Compound; System; Theory; Remark; Stable charge from the valence band maximum to the conduction band minimum of In0.5Ga0.5As [e]
a Ga vacancy with added 3 H near the interface of Al2O3 on As-terminated In0.5Ga0.5As(001); 5.4 Å into the In0.5Ga0.5As from interface 1, the upper As-terminated (001) face of In0.5Ga0.5As against Al2O3; HSE06 hybrid DFT; "one site in one model; shallow levels aren't counted"; 0.00